Q: What does HSE06 hybrid DFT give for Al1 Ce1 Ni1 Sn3 (space group Cmcm)?
A: The density of states within about 0.4 eV of the Fermi level is 0.492 states/eV per atom.